Relaxed structures from a DFT study of interstitial Al at the Si core of the basal 30° Shockley partial in SiC (P63mc)

They can include metastable forms and reference structures, such as a clean host or a free molecule. Learned potentials proposed many of the starting structures, and made any amorphous part.

The defect in the dipole's cell (AlC448Si448, charge +2, net moment 1 μB), relaxed in r2SCAN:
897
Lattice="19.1785 -20.1684 -0.681 18.2296 20.1684 0.7312 0 0 12.3107" pbc="T T T"
Si 11.868 0.265 0.046
Si 20.807 -2.202 0.132
C 15.395 -0.33 0.086
C 17.271 -17.956 0.193
Si 20.838 -17.333 0.196
C 20.888 -15.443 0.25
C 20.893 -5.356 0.241
Si 19.098 -4.731 0.228
C 19.049 -2.835 0.157
C 24.426 -2.802 0.181
Si 15.488 -2.218 0.192
Si 27.622 0.688 0.18
C 15.553 -15.432 0.287
Si 19.116 -14.809 0.261
C 19.141 -12.914 0.291
C 24.502 -12.929 0.314
Si 15.588 -12.284 0.326
Si 20.926 -12.293 0.292
C 15.593 -10.401 0.325
C 20.931 -10.4 0.302
Si 17.369 -9.771 0.302
Si 22.712 -9.77 0.324
C 17.361 -7.879 0.283
C 22.703 -7.866 0.317
Si 15.581 -7.259 0.298
Si 20.914 -7.25 0.283
C 15.561 -5.374 0.27
Si 13.78 -4.754 0.311
Si 24.465 -4.715 0.278
C 13.741 -2.861 0.275
Si 10.249 -2.317 0.337
Si 26.195 -2.201 0.26
C 13.806 -12.898 0.366
C 10.257 -10.385 0.428
C 26.288 -10.407 0.385
Si 12.038 -9.767 0.376
C 12.033 -7.889 0.356
Si 10.252 -7.28 0.417
Si 26.282 -7.232 0.395
C 10.249 -5.411 0.421
C 26.278 -5.309 0.362
Si 28.071 -9.779 0.452
C 28.066 -7.86 0.478
Si 8.478 -4.782 0.496
C 8.486 -2.905 0.536
C 31.679 -5.358 0.599
Si 29.909 -4.726 0.556
C 29.968 -2.815 0.635
Si 8.667 0.248 0.592
C 3.22 -2.845 0.667
Si 4.999 -2.221 0.651
Si 31.781 -2.196 0.701
C 5.073 -0.327 0.749
C 31.867 -0.296 0.833
Si 3.326 0.312 0.778
Si 35.427 0.323 0.839
C 3.425 2.202 0.874
Si 7.051 2.785 0.938
Si 30.156 0.375 0.956
C 8.848 2.114 0.989
C 30.204 2.26 1.036
Si 33.748 2.851 0.964
C 7.09 4.683 0.996
Si 5.304 5.335 0.965
Si 7.112 7.853 1.041
Si 10.698 5.293 1.122
Si 32.024 5.384 1.073
C 10.691 7.21 1.124
Si 28.498 3.021 1.173
C 28.494 4.854 1.174
Si 26.709 5.439 1.245
C 26.708 7.306 1.233
Si 12.474 7.848 1.206
Si 28.489 7.916 1.174
C 12.466 9.751 1.216
Si 24.926 10.405 1.228
C 24.929 12.283 1.223
C 25.011 2.247 1.312
C 12.498 4.683 1.258
C 23.186 4.752 1.322
Si 16.076 5.349 1.327
Si 21.402 5.376 1.342
C 16.054 7.245 1.284
C 21.385 7.264 1.309
Si 17.828 7.876 1.304
Si 23.152 7.903 1.285
C 17.819 9.764 1.293
C 23.15 9.779 1.266
Si 14.251 10.384 1.262
Si 19.597 10.4 1.293
C 14.256 12.287 1.283
C 19.604 12.292 1.3
Si 12.478 12.911 1.25
Si 17.83 12.913 1.309
Si 23.158 12.911 1.27
C 17.854 14.804 1.341
C 23.174 14.793 1.301
Si 16.086 15.435 1.341
Si 21.411 15.432 1.338
Si 25.081 0.359 1.445
C 14.341 2.189 1.421
C 19.708 2.215 1.426
Si 12.523 2.785 1.353
Si 17.915 2.838 1.425
Si 23.22 2.87 1.371
C 17.867 4.726 1.358
C 16.135 17.333 1.403
Si 17.928 17.963 1.419
C 23.361 -0.301 1.515
Si 19.8 0.322 1.533
C 18.003 19.859 1.496
C 18.059 -0.322 1.573
Si 14.45 0.299 1.599
C 19.932 -17.959 1.721
Si 18.172 -17.327 1.741
C 16.392 -2.846 1.73
C 21.728 -2.824 1.691
Si 18.144 -2.21 1.684
Si 23.489 -2.189 1.692
C 12.663 -0.351 1.693
C 18.216 -15.439 1.794
Si 16.451 -14.801 1.826
Si 21.794 -14.817 1.798
C 21.819 -12.918 1.828
Si 18.253 -12.289 1.835
C 18.26 -10.402 1.839
Si 20.037 -9.771 1.838
C 14.694 -7.878 1.846
C 20.029 -7.874 1.823
Si 18.245 -7.254 1.815
C 18.223 -5.365 1.778
C 23.579 -5.339 1.817
Si 16.437 -4.739 1.791
Si 21.775 -4.724 1.773
C 27.212 -2.735 1.826
Si 12.826 -2.233 1.806
C 16.471 -12.911 1.855
Si 12.928 -12.264 1.916
Si 23.606 -12.3 1.851
C 12.929 -10.391 1.907
C 23.609 -10.4 1.868
Si 14.704 -9.767 1.867
Si 25.392 -9.771 1.915
C 25.385 -7.855 1.921
Si 12.913 -7.262 1.883
Si 23.593 -7.241 1.86
C 12.893 -5.377 1.866
Si 11.112 -4.755 1.943
Si 27.194 -4.681 1.912
Si 9.364 -9.767 1.976
C 9.362 -7.895 1.962
Si 7.589 -7.272 2.022
Si 28.968 -7.239 2.037
C 7.597 -5.398 2.045
C 11.066 -2.83 1.95
C 28.977 -5.325 2.056
Si 5.838 -4.748 2.106
Si 7.665 -2.258 2.117
Si 32.59 -4.729 2.165
C 5.876 -2.855 2.164
C 32.641 -2.826 2.236
Si 2.35 -2.209 2.217
Si 29.059 -2.166 2.161
C 7.826 -0.367 2.195
Si 34.443 -2.202 2.271
C 2.42 -0.314 2.294
Si 0.67 0.319 2.317
Si 6.026 0.287 2.277
C 34.52 -0.306 2.364
Si 32.771 0.336 2.407
C 6.126 2.174 2.445
Si 4.345 2.818 2.43
C 29.272 -0.294 2.47
Si 27.642 0.566 2.46
C 32.849 2.223 2.498
C 4.395 4.712 2.488
Si 9.781 2.725 2.619
Si 31.108 2.878 2.579
C 9.792 4.644 2.625
C 31.128 4.76 2.619
Si 8.001 5.305 2.559
C 8.009 7.219 2.585
C 27.625 2.39 2.728
Si 29.38 5.442 2.704
C 29.379 7.309 2.707
Si 9.793 7.843 2.653
C 9.788 9.752 2.68
Si 11.571 10.385 2.747
Si 25.851 2.933 2.833
C 25.828 4.796 2.799
Si 13.395 5.327 2.799
Si 24.052 5.405 2.846
C 13.376 7.229 2.76
C 18.722 7.255 2.85
C 24.043 7.285 2.821
Si 15.155 7.863 2.811
Si 20.493 7.887 2.846
Si 25.816 7.914 2.779
C 15.145 9.757 2.807
C 20.487 9.771 2.83
C 25.815 9.782 2.76
Si 16.927 10.392 2.829
Si 22.262 10.406 2.81
C 11.571 12.296 2.773
C 16.933 12.29 2.843
C 22.268 12.292 2.812
Si 15.156 12.911 2.832
Si 20.496 12.916 2.84
C 11.607 2.135 2.896
C 22.36 2.229 2.927
Si 15.238 2.824 2.949
Si 20.573 2.85 2.95
C 15.192 4.713 2.867
C 20.529 4.736 2.893
Si 18.744 5.362 2.889
C 15.181 14.806 2.864
C 20.517 14.802 2.871
Si 18.752 15.435 2.889
C 18.796 17.329 2.948
C 26.053 -0.255 2.997
Si 22.444 0.338 3.042
C 17.039 2.206 2.973
C 15.403 -0.334 3.13
C 20.704 -0.312 3.086
Si 17.146 0.311 3.086
C 19.048 -2.834 3.236
Si 20.806 -2.201 3.209
C 17.272 -17.956 3.27
Si 20.839 -17.334 3.272
C 20.888 -15.443 3.327
Si 19.116 -14.809 3.338
C 15.562 -5.375 3.344
C 20.893 -5.356 3.318
Si 19.099 -4.731 3.306
C 13.741 -2.866 3.331
C 24.448 -2.792 3.257
Si 15.488 -2.222 3.256
Si 26.232 -2.136 3.291
Si 11.791 0.255 3.294
C 15.555 -15.431 3.364
C 13.808 -12.897 3.443
C 19.141 -12.914 3.369
C 24.5 -12.926 3.391
Si 15.589 -12.283 3.402
Si 20.926 -12.293 3.369
C 15.593 -10.401 3.4
C 20.931 -10.4 3.379
Si 17.369 -9.771 3.379
Si 22.712 -9.771 3.4
C 12.033 -7.889 3.433
C 17.361 -7.879 3.359
C 22.703 -7.867 3.393
Si 15.581 -7.259 3.375
Si 20.914 -7.25 3.36
C 26.28 -5.308 3.435
Si 13.781 -4.756 3.383
Si 24.475 -4.702 3.353
C 10.256 -10.383 3.507
C 26.288 -10.408 3.462
Si 12.038 -9.767 3.452
Si 28.071 -9.778 3.529
Si 10.252 -7.282 3.486
Si 26.283 -7.227 3.47
C 10.247 -5.413 3.492
C 28.066 -7.861 3.556
Si 8.476 -4.788 3.585
Si 29.9 -4.709 3.632
C 8.474 -2.916 3.646
Si 10.228 -2.315 3.597
C 31.674 -5.353 3.677
C 3.22 -2.844 3.738
C 29.939 -2.807 3.701
Si 5 -2.221 3.72
Si 31.758 -2.19 3.78
C 5.082 -0.327 3.792
Si 3.331 0.311 3.835
Si 8.593 0.262 3.841
C 31.867 -0.293 3.935
Si 35.429 0.323 3.917
C 3.428 2.201 3.949
Si 30.125 0.361 4.015
Si 7.037 2.801 4.023
Si 33.749 2.852 4.042
Si 5.3 5.339 4.043
C 8.813 2.138 4.086
C 30.211 2.248 4.115
C 7.082 4.694 4.075
Si 7.112 7.853 4.118
C 10.218 -0.506 4.158
Si 28.49 2.957 4.242
Si 10.7 5.294 4.196
Si 32.026 5.386 4.15
C 10.691 7.209 4.2
C 12.504 4.687 4.329
C 28.491 4.819 4.25
Si 26.714 5.428 4.321
C 26.71 7.301 4.31
Si 12.474 7.848 4.283
Si 28.488 7.919 4.253
C 12.466 9.751 4.294
C 23.15 9.779 4.344
Si 14.25 10.386 4.34
Si 24.926 10.406 4.305
C 24.929 12.285 4.3
Si 12.476 12.916 4.328
Si 23.159 12.912 4.346
C 24.997 2.262 4.39
Si 12.536 2.795 4.425
Si 23.219 2.873 4.445
C 17.866 4.724 4.436
C 23.183 4.755 4.399
Si 16.075 5.348 4.405
Si 21.402 5.377 4.419
C 16.053 7.244 4.361
C 21.385 7.266 4.387
Si 17.827 7.876 4.382
Si 23.152 7.902 4.362
C 17.819 9.764 4.37
Si 19.597 10.399 4.371
C 14.254 12.289 4.361
C 19.604 12.292 4.378
Si 17.829 12.914 4.387
C 17.854 14.804 4.419
C 23.174 14.793 4.374
Si 16.086 15.436 4.419
Si 21.411 15.432 4.413
Si 25.093 0.374 4.5
C 14.358 2.191 4.493
C 19.706 2.215 4.504
Si 17.912 2.836 4.503
C 16.135 17.333 4.481
Si 17.928 17.963 4.497
C 23.359 -0.293 4.583
Si 19.793 0.321 4.609
C 18.004 19.859 4.575
C 12.847 -0.366 4.75
C 18.042 -0.321 4.652
Si 14.535 0.298 4.661
C 19.935 -17.961 4.799
Si 18.173 -17.328 4.818
Si 21.777 -4.723 4.848
C 16.38 -2.842 4.808
C 21.729 -2.824 4.764
Si 18.136 -2.21 4.76
Si 23.493 -2.181 4.753
C 18.217 -15.44 4.872
Si 16.451 -14.802 4.904
Si 21.791 -14.814 4.876
C 16.471 -12.91 4.934
C 21.817 -12.916 4.906
Si 18.253 -12.289 4.913
Si 23.606 -12.3 4.929
C 18.259 -10.402 4.917
C 23.609 -10.401 4.946
Si 14.708 -9.773 4.944
Si 20.037 -9.772 4.915
C 14.705 -7.891 4.924
C 20.027 -7.874 4.9
Si 18.243 -7.254 4.892
Si 23.594 -7.242 4.934
C 12.927 -5.416 4.944
C 18.219 -5.365 4.855
C 23.579 -5.341 4.889
Si 16.432 -4.737 4.869
C 27.199 -2.738 4.89
Si 12.872 -2.26 4.88
Si 12.928 -12.265 4.993
C 12.929 -10.391 4.985
Si 25.392 -9.771 4.991
C 9.364 -7.887 5.041
C 25.385 -7.856 4.996
Si 12.93 -7.282 4.961
Si 11.153 -4.835 5.018
Si 27.19 -4.674 4.98
C 11.167 -3.007 5.02
Si 9.365 -9.763 5.054
Si 7.588 -7.273 5.102
Si 28.967 -7.236 5.113
C 7.59 -5.403 5.126
C 28.973 -5.325 5.132
Si 5.829 -4.754 5.184
Si 32.588 -4.728 5.24
C 5.843 -2.869 5.244
Si 7.602 -2.25 5.199
Si 29.027 -2.154 5.23
C 32.636 -2.829 5.309
Si 2.357 -2.209 5.295
Si 34.439 -2.202 5.346
C 7.615 -0.357 5.296
C 2.438 -0.314 5.37
C 34.531 -0.307 5.441
Si 0.678 0.318 5.394
Si 5.929 0.303 5.369
C 29.164 -0.262 5.508
Si 32.787 0.334 5.472
C 6.101 2.188 5.525
Si 4.335 2.83 5.511
C 32.853 2.223 5.575
Si 31.111 2.878 5.642
C 4.388 4.719 5.566
Si 8.003 5.306 5.636
Si 9.8 2.738 5.687
C 9.798 4.651 5.702
C 31.131 4.76 5.693
C 8.009 7.219 5.663
Si 9.794 7.842 5.731
C 27.594 2.383 5.777
Si 29.38 5.438 5.767
C 13.375 7.227 5.839
C 29.379 7.306 5.78
C 9.788 9.751 5.757
C 25.816 9.783 5.837
Si 11.571 10.386 5.824
C 10.244 -0.515 5.9
Si 25.838 2.942 5.894
C 15.191 4.712 5.947
C 25.822 4.802 5.878
Si 13.393 5.324 5.88
Si 24.049 5.408 5.922
C 18.722 7.255 5.927
C 24.042 7.287 5.899
Si 15.154 7.863 5.888
Si 20.493 7.887 5.923
Si 25.817 7.913 5.854
C 15.144 9.757 5.885
C 20.487 9.771 5.908
Si 16.926 10.392 5.907
Si 22.262 10.406 5.887
C 11.57 12.297 5.851
C 16.932 12.29 5.921
C 22.269 12.293 5.889
Si 15.155 12.911 5.909
Si 20.497 12.916 5.917
C 15.18 14.806 5.941
C 20.519 14.803 5.948
C 25.951 -0.286 6.045
C 11.639 2.154 5.955
C 22.361 2.229 6.005
Si 15.234 2.823 6.029
Si 20.573 2.85 6.027
C 20.529 4.736 5.97
Si 18.744 5.362 5.966
Si 18.753 15.436 5.967
C 18.8 17.331 6.025
Si 22.445 0.338 6.106
Si 27.595 0.562 6.094
C 17.037 2.206 6.055
C 15.395 -0.33 6.24
C 20.705 -0.313 6.162
Si 11.868 0.265 6.201
Si 17.142 0.312 6.183
C 17.272 -17.957 6.349
C 19.044 -2.835 6.309
C 24.424 -2.806 6.331
Si 15.488 -2.218 6.347
Si 20.801 -2.203 6.279
Si 26.196 -2.15 6.326
Si 20.838 -17.333 6.352
C 15.554 -15.433 6.443
C 20.888 -15.443 6.405
Si 19.116 -14.809 6.416
C 19.141 -12.914 6.447
Si 20.926 -12.293 6.447
C 17.361 -7.879 6.438
Si 20.913 -7.251 6.436
C 15.561 -5.374 6.425
C 20.892 -5.358 6.392
Si 19.097 -4.732 6.381
Si 24.466 -4.712 6.427
C 13.741 -2.861 6.43
C 13.807 -12.899 6.521
C 24.502 -12.929 6.469
Si 15.588 -12.284 6.481
C 15.593 -10.402 6.481
C 20.931 -10.401 6.457
C 26.287 -10.408 6.539
Si 12.037 -9.768 6.532
Si 17.369 -9.772 6.457
Si 22.712 -9.771 6.477
C 12.033 -7.889 6.512
C 22.702 -7.868 6.468
Si 15.581 -7.259 6.453
Si 26.282 -7.23 6.543
C 26.275 -5.314 6.507
Si 13.78 -4.754 6.466
Si 10.249 -2.317 6.492
C 10.257 -10.385 6.584
Si 28.071 -9.778 6.606
C 28.065 -7.862 6.632
Si 10.253 -7.281 6.573
C 10.249 -5.411 6.577
Si 8.479 -4.782 6.651
Si 29.899 -4.703 6.7
C 8.486 -2.905 6.691
Si 8.667 0.248 6.747
C 31.673 -5.352 6.754
C 3.22 -2.845 6.822
C 29.93 -2.799 6.774
Si 4.999 -2.221 6.806
Si 31.755 -2.194 6.85
C 5.073 -0.327 6.904
Si 3.326 0.312 6.933
C 31.885 -0.297 6.991
Si 35.428 0.322 6.994
Si 30.164 0.363 7.043
C 3.425 2.202 7.03
C 8.848 2.114 7.145
Si 7.051 2.785 7.094
Si 33.748 2.85 7.118
Si 5.304 5.334 7.12
C 30.208 2.254 7.179
C 7.09 4.683 7.152
Si 32.024 5.383 7.227
Si 7.112 7.853 7.196
Si 28.491 2.993 7.291
C 28.492 4.837 7.32
Si 10.698 5.293 7.277
C 10.691 7.21 7.279
Si 28.489 7.915 7.33
C 12.498 4.683 7.413
Si 26.711 5.433 7.395
C 16.054 7.245 7.439
C 26.709 7.303 7.388
Si 12.473 7.848 7.361
Si 23.152 7.903 7.439
C 12.466 9.751 7.371
C 17.819 9.765 7.448
C 23.15 9.778 7.421
Si 14.25 10.386 7.417
Si 19.597 10.4 7.448
Si 24.926 10.405 7.384
C 14.254 12.289 7.438
C 24.928 12.283 7.379
Si 12.475 12.917 7.404
Si 23.158 12.911 7.425
C 25 2.255 7.47
Si 12.524 2.785 7.508
Si 23.215 2.873 7.524
C 17.866 4.726 7.513
C 23.184 4.754 7.477
Si 16.076 5.349 7.482
Si 21.401 5.377 7.497
C 21.385 7.265 7.465
Si 17.828 7.876 7.459
C 19.604 12.292 7.455
Si 17.829 12.914 7.464
C 17.854 14.804 7.496
C 23.174 14.793 7.457
Si 16.086 15.436 7.495
Si 21.411 15.432 7.493
Si 25.05 0.372 7.559
C 14.342 2.189 7.576
C 19.707 2.215 7.581
Si 17.914 2.838 7.58
C 16.134 17.333 7.557
Si 17.927 17.963 7.573
C 18.058 -0.323 7.728
C 23.342 -0.304 7.68
Si 19.799 0.322 7.686
C 18.004 19.859 7.652
C 21.71 -2.829 7.839
Si 18.143 -2.211 7.838
Si 23.461 -2.192 7.813
C 12.663 -0.351 7.849
Si 14.45 0.299 7.754
C 19.932 -17.96 7.877
Si 18.172 -17.327 7.896
C 18.223 -5.365 7.933
Si 16.437 -4.739 7.946
Si 21.769 -4.728 7.924
C 16.391 -2.846 7.886
C 27.195 -2.753 7.934
C 18.216 -15.439 7.95
Si 16.451 -14.802 7.981
Si 21.794 -14.817 7.953
C 16.471 -12.912 8.011
C 21.819 -12.918 7.984
Si 18.253 -12.29 7.99
Si 23.606 -12.3 8.006
C 18.259 -10.402 7.995
C 23.609 -10.4 8.023
Si 14.703 -9.768 8.022
Si 20.038 -9.771 7.993
C 14.694 -7.879 8.001
C 20.029 -7.874 7.978
Si 12.913 -7.262 8.038
Si 18.245 -7.254 7.97
Si 23.59 -7.248 8.01
C 12.894 -5.377 8.022
C 23.572 -5.349 7.964
Si 27.193 -4.692 8.042
Si 12.827 -2.233 7.962
Si 12.927 -12.267 8.07
C 12.928 -10.394 8.062
Si 9.364 -9.767 8.131
Si 25.392 -9.771 8.069
C 9.362 -7.895 8.117
C 25.385 -7.854 8.074
Si 11.113 -4.755 8.099
C 11.067 -2.83 8.106
Si 7.589 -7.272 8.178
Si 28.968 -7.241 8.187
C 7.597 -5.399 8.201
C 28.976 -5.328 8.205
Si 5.838 -4.748 8.261
Si 32.589 -4.73 8.315
C 5.876 -2.855 8.319
Si 7.665 -2.258 8.273
Si 29.037 -2.153 8.322
C 32.638 -2.828 8.383
Si 2.35 -2.209 8.372
Si 34.441 -2.203 8.422
C 7.826 -0.367 8.351
C 2.42 -0.314 8.45
Si 6.026 0.287 8.433
Si 27.659 0.595 8.414
C 34.523 -0.307 8.522
Si 0.67 0.319 8.473
C 29.276 -0.275 8.597
Si 32.774 0.333 8.553
C 6.126 2.174 8.601
Si 4.345 2.818 8.586
C 4.395 4.712 8.643
C 32.847 2.22 8.654
Si 31.104 2.874 8.719
Si 8.001 5.305 8.715
C 8.008 7.219 8.74
Si 9.781 2.725 8.774
C 9.792 4.644 8.781
C 31.127 4.755 8.772
Si 9.793 7.843 8.808
C 9.787 9.752 8.835
C 27.618 2.377 8.863
Si 29.375 5.431 8.851
C 13.376 7.229 8.915
C 29.377 7.302 8.86
Si 25.817 7.913 8.933
C 25.815 9.781 8.915
Si 11.571 10.384 8.901
C 11.57 12.295 8.928
Si 25.851 2.938 8.973
C 15.192 4.713 9.022
C 20.528 4.736 9.048
C 25.828 4.798 8.953
Si 13.395 5.327 8.954
Si 18.743 5.362 9.044
Si 24.051 5.407 8.999
C 18.722 7.255 9.005
C 24.043 7.285 8.976
Si 15.155 7.863 8.966
Si 20.492 7.887 9.001
C 15.145 9.757 8.962
C 20.486 9.771 8.985
Si 16.927 10.392 8.984
Si 22.261 10.406 8.965
C 16.933 12.29 8.998
C 22.268 12.292 8.967
Si 15.156 12.91 8.987
Si 20.496 12.916 8.995
C 15.181 14.805 9.019
C 20.517 14.802 9.026
Si 18.752 15.435 9.044
C 11.608 2.135 9.051
C 17.039 2.206 9.129
C 22.358 2.229 9.084
Si 15.237 2.824 9.104
Si 20.57 2.851 9.106
C 18.796 17.329 9.102
C 20.697 -0.314 9.245
C 26.062 -0.275 9.17
Si 17.146 0.311 9.242
Si 22.43 0.339 9.193
Si 26.123 -2.262 9.313
C 15.404 -0.334 9.285
C 17.271 -17.957 9.426
Si 20.839 -17.334 9.428
C 19.046 -2.835 9.392
C 24.38 -2.821 9.393
Si 15.488 -2.222 9.412
Si 20.802 -2.203 9.363
Si 11.791 0.255 9.45
C 15.554 -15.433 9.52
C 20.888 -15.443 9.483
Si 19.116 -14.809 9.493
C 19.141 -12.914 9.524
C 24.5 -12.926 9.547
Si 20.926 -12.293 9.524
C 20.931 -10.4 9.535
Si 17.369 -9.772 9.534
C 17.361 -7.879 9.515
C 22.703 -7.867 9.549
Si 15.581 -7.26 9.53
Si 20.913 -7.251 9.515
C 15.562 -5.375 9.5
C 20.892 -5.356 9.474
Si 13.781 -4.756 9.539
Si 19.097 -4.732 9.461
Si 24.451 -4.731 9.502
C 13.742 -2.866 9.487
C 13.807 -12.9 9.599
Si 15.588 -12.284 9.557
C 15.592 -10.402 9.555
C 26.288 -10.407 9.617
Si 12.037 -9.768 9.607
Si 22.712 -9.771 9.556
C 12.033 -7.889 9.589
Si 10.252 -7.282 9.641
Si 26.282 -7.231 9.623
C 10.248 -5.413 9.647
C 26.275 -5.3 9.586
C 10.256 -10.384 9.661
Si 28.071 -9.778 9.684
C 28.066 -7.859 9.71
Si 8.476 -4.788 9.74
C 31.679 -5.361 9.831
Si 29.908 -4.729 9.773
C 8.474 -2.916 9.802
C 29.962 -2.829 9.842
Si 10.228 -2.315 9.753
C 3.22 -2.844 9.894
Si 5 -2.221 9.875
Si 31.774 -2.196 9.928
C 5.082 -0.327 9.948
Si 3.33 0.311 9.99
Si 8.593 0.262 9.996
C 31.865 -0.299 10.09
Si 35.428 0.322 10.072
Si 30.137 0.374 10.14
C 3.428 2.201 10.104
C 8.813 2.138 10.241
Si 7.037 2.801 10.179
Si 33.747 2.851 10.196
C 7.083 4.694 10.231
Si 5.3 5.34 10.198
C 10.218 -0.506 10.313
C 30.208 2.246 10.271
Si 32.024 5.383 10.304
Si 7.112 7.853 10.273
Si 28.487 2.946 10.385
C 28.488 4.809 10.402
Si 10.7 5.294 10.351
C 10.691 7.21 10.355
Si 12.474 7.848 10.439
Si 28.488 7.917 10.407
C 12.466 9.751 10.45
C 25 2.276 10.543
C 12.504 4.687 10.484
Si 26.713 5.429 10.474
C 16.053 7.244 10.517
C 21.384 7.267 10.542
C 26.71 7.3 10.465
Si 17.827 7.876 10.537
Si 23.152 7.904 10.517
C 17.819 9.764 10.526
C 23.15 9.779 10.499
Si 14.251 10.384 10.495
Si 19.597 10.399 10.526
Si 24.926 10.406 10.46
C 14.256 12.286 10.516
C 19.604 12.292 10.534
C 24.929 12.285 10.455
Si 12.479 12.91 10.481
Si 17.83 12.913 10.542
Si 23.159 12.912 10.501
C 23.174 14.793 10.529
Al 27.403 -0.74 10.627
Si 25.034 0.416 10.648
C 14.358 2.191 10.649
Si 12.536 2.795 10.58
Si 23.21 2.883 10.6
C 17.865 4.724 10.591
C 23.182 4.759 10.554
Si 16.075 5.348 10.56
Si 21.399 5.379 10.574
C 17.854 14.804 10.574
Si 16.086 15.435 10.573
Si 21.411 15.432 10.568
C 16.135 17.332 10.634
C 23.35 -0.299 10.744
C 19.705 2.215 10.66
Si 17.911 2.836 10.659
Si 17.928 17.963 10.652
C 18.003 19.858 10.731
C 18.041 -0.321 10.809
Si 14.535 0.298 10.816
Si 19.79 0.321 10.767
C 21.726 -2.824 10.923
Si 18.137 -2.21 10.918
Si 23.483 -2.186 10.917
C 12.847 -0.366 10.905
C 19.934 -17.961 10.954
Si 18.172 -17.328 10.973
C 18.216 -15.439 11.028
Si 21.791 -14.813 11.032
Si 18.243 -7.254 11.048
C 18.22 -5.364 11.012
C 23.575 -5.343 11.049
Si 16.432 -4.737 11.025
Si 21.772 -4.725 11.006
C 16.381 -2.842 10.965
Si 12.872 -2.26 11.036
Si 16.451 -14.802 11.059
C 16.471 -12.911 11.089
C 21.817 -12.915 11.062
Si 12.927 -12.266 11.147
Si 18.253 -12.289 11.068
Si 23.606 -12.3 11.084
C 12.929 -10.392 11.14
C 18.259 -10.402 11.072
C 23.609 -10.4 11.102
Si 14.708 -9.773 11.1
Si 20.037 -9.771 11.071
Si 25.392 -9.771 11.147
C 14.705 -7.891 11.079
C 20.028 -7.873 11.056
Si 12.93 -7.282 11.116
Si 23.592 -7.246 11.093
C 12.927 -5.417 11.099
Si 27.183 -4.705 11.141
C 27.175 -2.746 11.071
Si 9.366 -9.763 11.209
C 9.365 -7.887 11.196
C 25.386 -7.853 11.153
Si 11.153 -4.835 11.173
C 11.167 -3.007 11.175
Si 7.588 -7.274 11.257
Si 28.967 -7.241 11.269
C 7.59 -5.403 11.281
C 28.975 -5.32 11.286
Si 5.829 -4.754 11.339
Si 32.591 -4.733 11.394
C 5.843 -2.869 11.399
Si 7.602 -2.25 11.354
Si 29.125 -2.254 11.396
Si 2.357 -2.209 11.45
C 32.643 -2.831 11.464
Si 34.445 -2.203 11.501
C 7.615 -0.357 11.451
C 2.438 -0.314 11.526
Si 0.678 0.318 11.55
Si 5.929 0.303 11.524
C 34.526 -0.307 11.598
Si 32.783 0.336 11.628
C 29.109 -0.269 11.655
C 6.101 2.188 11.681
C 32.85 2.222 11.731
Si 4.335 2.83 11.666
C 4.388 4.719 11.721
Si 9.8 2.738 11.842
Si 31.109 2.878 11.801
C 31.128 4.757 11.85
Si 8.003 5.306 11.792
C 8.009 7.219 11.818
C 9.798 4.651 11.857
Si 29.377 5.436 11.92
C 29.378 7.304 11.934
Si 9.794 7.842 11.886
C 9.788 9.752 11.913
C 27.601 2.418 11.956
C 25.821 4.809 12.034
Si 13.393 5.324 12.035
C 13.375 7.227 11.994
Si 15.154 7.862 12.044
Si 25.817 7.915 12.01
C 15.145 9.756 12.04
C 25.816 9.784 11.992
Si 11.571 10.384 11.979
Si 22.262 10.406 12.043
C 11.57 12.297 12.006
C 22.269 12.293 12.044
C 10.244 -0.515 12.056
C 11.638 2.154 12.11
Si 25.834 2.955 12.06
C 15.19 4.712 12.103
C 20.53 4.736 12.125
Si 18.744 5.362 12.122
Si 24.047 5.412 12.078
C 18.723 7.255 12.083
C 24.042 7.289 12.054
Si 20.493 7.887 12.079
C 20.487 9.771 12.063
Si 16.927 10.392 12.062
C 16.933 12.289 12.076
Si 15.157 12.909 12.064
Si 20.497 12.916 12.073
C 15.182 14.804 12.097
C 20.519 14.803 12.104
Si 18.753 15.436 12.122
C 26.023 -0.282 12.16
C 17.036 2.206 12.211
C 22.363 2.229 12.16
Si 15.234 2.823 12.185
Si 20.573 2.851 12.184
C 18.799 17.331 12.18
C 20.706 -0.313 12.32
Si 17.142 0.312 12.34
Si 22.443 0.34 12.274
